DFT-r2SCAN gives YFeNiP2 (I-4m2) a mean atomic volume of 14.1 Å3/atom.
DFT-r2SCAN gives Rb₃Ru₂O₆ (R3) a mean atomic volume of 17.4 Å3/atom.